First-principles data

| crystal | symmetry | system | functional | result |
|---|---|---|---|---|
| Na3Pd | I4/mmm | - | BLYP | density of states within about 0.2 eV of the Fermi level 0.363 states/eV per atom; mean Fermi velocity 6.398 10⁵ m/s |
| V5Ge | Cmmm | - | TPSS | density of states within about 0.2 eV of the Fermi level 0.922 states/eV per atom |
| LuFe2Si2 | I4/mmm | - | BLYP | density of states within about 0.2 eV of the Fermi level 0.933 states/eV per atom |
| LaNi2B2C | I4/mmm | lattice parameters set to LaIr2B2C values | HSE06 | density of states within about 0.2 eV of the Fermi level 0.316 states/eV per atom |